DFT results

orthorhombic magnesium iron rhodium oxide (MgFeRhO4) in Imma
functional: r2SCAN+U
largest site-resolved magnetic moment: 3.74 μ_B
μ_0M_s: 0.00 T
ferromagnetic stabilization energy relative to the lowest competing magnetic order: -20 meV per magnetic atom
experimental value: MgFeRhO4 (spinel, Fd-3m): saturation moment per atom 0.109 μB (polycrystal)

In2Ge2O7 in Fd-3m
functional: HSE06
static dielectric constant: 21.4

rhombohedral Ti-V-Ru compound Ti3VRu in R3m
functional: r²SCAN
D_calc: 6.40 g/cm³
decomposition energy (negative if stable): 3 meV/atom
cohesion energy: 5.35 eV per atom
DOS at EF: 0.72 per eV per atom

monoclinic CaLaTi2O5N in Pc
functional: r²SCAN
V/N: 11.8 Å^3/atom

triclinic PrBO3 in P-1
functional: HSE06
D_calc: 5.20 g/cm³
decomposition energy (negative if stable): 7 meV/atom

BiFeO4 in I41md
functional: r2SCAN+U
formation enthalpy: -1.26 eV per atom

tetragonal vanadium molybdenum germanide (V2MoGe2) in P4/mbm
functional: r²SCAN
D_calc: 7.90 g/cm³
decomposition energy (negative if stable): 164 meV/atom
cohesion energy: 4.72 eV per atom
DOS at EF: 0.72 per eV per atom

skutterudite RuSb3
functional: r²SCAN
V/N: 25.4 Å^3/atom

orthorhombic perovskite SrRhO3, (010) facet
functional: r²SCAN
surface energy: 1.25 J m-2

TlAgGeTe3 in Cc
functional: HSE06
calculated minimum direct band gap: 1.13 eV
calculated band gap in the presence of spin-orbit coupling: 0.85 eV

GaVO4 in C2/m
functional: r2SCANh
static dielectric constant: 32.2

tetragonal Sr2TiGeO6 in P4/mmm
functional: HSE06
calculated VBM–CBM gap: 3.36 eV

tetragonal calcium platinum silicide (CaPt2Si2) in I4/mmm
functional: r²SCAN
D_calc: 8.99 g/cm³
cohesion energy: 5.49 eV per atom
DOS at EF: 0.376 per eV per atom

BeMoN2 in P63mc
functional: an optimally tuned hybrid with spin-orbit coupling
calculated VBM–CBM gap: 1.46 eV

Tl6Ti2O6S in P21/m
functional: r2SCAN+rVV10
net magnetic moment μ: 0.00 μB/atom

cubic Laves phase YCo2, (331) facet
functional: r²SCAN
surface energy: 1.52 J m-2

Mo2Al2GeSi in P4mm
functional: r²SCAN
bulk elastic modulus: 173 GPa

B2 ScRh in Pm-3m
functional: r²SCAN
net magnetic moment μ: 0.00 μB/atom

tetragonal Mg-Bi compound MgBi2 in I4_122
functional: r2SCAN+rVV10
formation enthalpy: -0.11 eV per atom

rhombohedral Sc2PdB3C3Bi in R3, temperature: 300
functional: HSE06
lattice thermal cond. κ_latt ∥ c (T = 300 K, HSE06, Boltzmann eq.): 3.30 W/mK

orthorhombic barium gold phosphide (Ba2AuP) in Cmcm
functional: r2SCAN+rVV10
D_calc: 6.93 g/cm³
decomposition energy (negative if stable): 49 meV/atom
cohesion energy: 3.99 eV per atom

BaAs2O6 in P-31m, (11-22) surface
functional: r²SCAN
surface energy: 0.62 J m-2

rhombohedral Li2Y2MgHfZr2N7 in R3m
functional: r²SCAN
D_calc: 6.33 g/cm³
decomposition energy (negative if stable): 31 meV/atom
cohesion energy: 5.94 eV per atom
DOS at EF: 0.11 per eV per atom

orthorhombic cesium gallium arsenide (Cs7GaAs2) in Immm, wavelength: 555, thickness: 200
functional: r²SCAN
CIELAB a*: 2
CIE b*: -12
chroma C*: 12
solar-weighted absorptance of a planar surface: 76 %
visible light transmittance of a film 200 nm thick: 8 %
hyperbolic bandwidth: 0.00 eV